Computed values

C12H36Cl12O6S6Tc3 (space group P-1), P = 3 GPa | LDA (remark: doubtful) | electron effective mass: 4.06 mₑ
Ag2SiS2Se (space group Imm2) | PBEsol | calculated Eg (direct): 0.377 eV
RuRh (space group Pmma) | RPA@PBEsol (remark: doubtful: it includes the strain energy of another functional's geometry) | formation enthalpy: 0.01 eV atom⁻¹
Zr3Ti2Se10 (space group C2/m) | r2SCAN+D3(BJ) | density: 5.312 g/cc | average nearest-neighbor distance ⟨dNN⟩: 2.609 angstrom | a: 13.84 angstrom | unit-cell edge length b: 3.699 angstrom | c-axis lattice parameter: 14.17 angstrom | conventional unit-cell parameter β: 91.98 deg
SbGaO2Se (space group P4mm), (001) biaxial strain, ε = -0.75% | PBEsol | average volume per atom: 16.2 Å3/atom
Rh4Cu2In2BC (space group I4/mmm) | PET-OMat-S (machine-learned potential) | incompressibility: 173 GPa
Y2BiO2 (space group I4/mmm), P = 7.5 GPa | HSE06 | density of electronic states g(E) within roughly 0.2 eV on either side of the Fermi level: 0.097 states/eV per atom
TiCo (space group Pnma) | HSE06 | calculated bandgap: 0.00 eV [experiment: TiCo (Pm-3m): band gap 0 eV (a metal, no gap)]
V7Ru (space group I4/mmm) | PBEsol (remark: without LO-TO splitting) | maximum zone-center phonon frequency (no LO-TO splitting): 307 cm-1
Ge6SnSe8 (space group R-3), [1-100], [0001] shear strain component = +1.2% | LAK (remark: doubtful) | harmonic mean of the directional hole effective masses: 1.001 mₑ
Pd2BiSbAs2 (space group P21) | HSE06 (remark: doubtful: it includes the strain energy of another functional's geometry) | formation enthalpy: -0.37 eV atom⁻¹
Zr4Pt7Ge6 (space group Im-3m), P = 5 GPa | r2SCAN | average volume per atom: 16.5 Å3/atom